BiGaPAs (space group Pmm2) | PBEsol | E_f: 0.1 eV per atom
K₃NaHg₈ (space group P3m1) | PET-OMat-S (machine-learned potential) | volume per atom: 31 Å^3/atom
Ge₂Fe₂O₅ (space group P3̄m1) | rev-vdW-DF2 | net magnetization: 0.8 μB per atom
CaSe2 (space group I4/mmm), +3% uniaxial strain along [001], other dimensions held | r2SCAN+rVV10 (remark: without LO-TO splitting) | highest optical phonon frequency at Γ: 265 cm⁻¹
iron monoaluminide (space group Pm3̄m) | PW91 | near-Fermi-level density of states (DOS, window half-width ≈ 0.2 eV): 1.116 states/eV per atom | average electron speed at the Fermi level: 3.096 10⁵ m/s | spin polarisation of the electronic states near the Fermi level: -72.64 % | modulus of rigidity (Hill average): 100.1 GPa | aggregate Young's modulus Y (VRH): 252.8 GPa | elastic tensor component C11: 260.2 GPa; vs measured: Young's modulus 263 GPa (ordered bcc)
trimolybdenum silicide (space group Fm3̄m) | PBEsol | near-Fermi-level density of states (DOS, window half-width ≈ 0.2 eV): 0.735 states/eV per atom | average electron speed at the Fermi level: 4.422 10⁵ m/s
ZrMnSi2 (space group Pmn21) | PET-OMat-S (machine-learned potential) | lowest ω_opt(Γ) (< 0 if imaginary): 121.7 cm⁻¹
Ag5CuSn2 (space group Pm) | PBE | unit cell dimension a: 5.149 Å | b lattice parameter: 4.809 Å | unit-cell parameter c: 6.030 Å | density: 9.345 g/cc | average nearest-neighbour interatomic distance: 2.910 Å | conventional unit-cell parameter β: 90.27 degrees